DFT-r2SCAN run on O₂Si≡Si• centre near the SiO2/Si(111) interface, 1.4 Å into the amorphous SiO2 from interface 1, total charge 0, reaction: Si• + HF → Si-F + H (remark: one path at one site in one model; not checked against measurements) finished: ΔE_rxn (separated reactants → separated products) = -0.68 eV
r2SCAN+rVV10 run on a Si dangling bond (backed by one Ge, one O and one Si) near the interface of HfO2/SiO2 on Si0.75Ge0.25(001) strained to Si, 0.6 Å into the Si0.75Ge0.25 from interface 1, the upper (001) face of Si0.75Ge0.25 against SiO2, total charge 0, reaction: Si• + H2 → Si-H + H (remark: one path at one site in one model; the same calculation in HSE06 missed its lab check) finished: ΔE_rxn (separated reactants → separated products) = 1.10 eV